DFT results

## double perovskite Ca2FeTaO6
r2SCAN+U results
phonon cut-off frequency ν_max: 813 1/cm
mean vibrational frequency: 337 1/cm
Debye temperature from the mean lattice vibrational frequency: 647 K
largest gap in the vibrational density of states (VDOS): 111 1/cm
zero-point energy: 62.7 meV per atom
gravimetric heat capacity at constant volume (298 K): 0.476 J/(g K)